Computed values

When orthorhombic SrMgSn (Pnma, #62) is calculated with HSE06 + SOC, the thermoelectric power of the undoped crystal parallel to the a axis at 300 K is 22 μV/K, the thermoelectric power of the undoped crystal parallel to the a axis at 600 K is 44 μV/K, the thermoelectric power of the undoped crystal parallel to the a axis at 900 K is 44 μV/K, the undoped b-axis Seebeck coefficient at 300 K is -44 μV/K, the undoped b-axis Seebeck coefficient at 600 K is -94 μV/K and the undoped b-axis Seebeck coefficient at 900 K is -111 μV/K.